Simulation summary

According to PBE, Ti2NbBa3O9 [P4/mmm] has a density of 6.162 g/cm³, a mean distance to the nearest neighbour of 2.175 Å, a lattice constant a of 4.059 Å, a lattice constant c of 12.18 Å and a mean distance from the Nb site to its 6 nearest neighbours of 2.025 Å.